Simulation summary

| Formula | Symmetry | System | Method | Remark | Electron effective mass [m_e] |
|---|---|---|---|---|---|
| BaBiAlS4 | C2/m | - | DFT (r2SCAN) | doubtful | 0.48 |
| C4H4Cl2HgN2O | P21/c | at 6 GPa | r2SCAN+D3(BJ) | doubtful: two programs disagree under rVV10 | 1.44 |
| In2BAl5N8 | Cm, no. 8 | - | DFT (r2SCAN) | - | 0.28 |
| Cs2KInCl4 | Cm, no. 8 | - | EV93 | - | 1.21 |
| Na5CuO2Te | P4/mmm | +3.6% shear strain between [100] and [001] | DFT (r2SCAN) | doubtful: the cell may not be fully relaxed | 0.62 |
| CdHgZn3Se5 | Imm2 | +3% biaxial strain in the (001) plane, other dimensions held | PBEsol+D3 | - | 0.04 |
| Ga7AlTe2Se6 | P3m1, no. 156 | ε_[1-100] = -1%, uniaxial | rev-vdW-DF2 | doubtful | 0.40 |
| BaGa2B2Se7 | R32, no. 155 | - | TM | - | 0.61 |
| MgZn5O6 | C222, no. 21 | -0.8% (010) biaxial strain | vdW-DF-cx | - | 0.20 |
| SiCl2F3I | Cmce, no. 64 | - | rVV10 | - | 1.33 |
| Sn3SSe5 | Cm, no. 8 | - | rev-vdW-DF2 | doubtful | 0.28 |
| TlCaSbCl6 | P312, no. 149 | cell parameters taken from CsCaSbCl6 | hybrid DFT (HSE06) | - | 1.25 |
| Cs2GeCl2At2 | I4/mmm, no. 139 | - | DFT (r2SCAN) | - | 0.30 |
| Mg2Ta2O7 | Fd-3m, no. 227 | - | DFT (r2SCAN) | - | 0.53 |
| C4OS5 | Pc, no. 7 | pressurized to 2 GPa | DFT (LDA) | - | 1.31 |
| Pb4SbBr5 | C2/m | - | DFT (r2SCAN) | - | 0.20 |